Computed values

aqueous-phase reaction of F⁻ with Si(GeH3)(OH)2-H (SiGe cluster model) that breaks the Si-H bond, 3 further explicit waters, etchant at 1 mol/L, associative path; B3LYP-D4/C-PCM (remark: this method missed its lab check); Gibbs energy rise at 25 °C (between the two points that set ωB97M-V's barrier): 82.2 kJ/mol
aqueous cleavage of the Si-O bond of SiF3-OSi(CH3)3 (a cluster model of a silylated oxide or low-k film) by water, 3 further explicit waters, in pure water, associative path; B3LYP-D4/C-PCM (remark: this method missed its lab check; a lower path may exist); Gibbs energy rise at 25 °C (between the two points that set ωB97M-V's barrier): 77.7 kJ/mol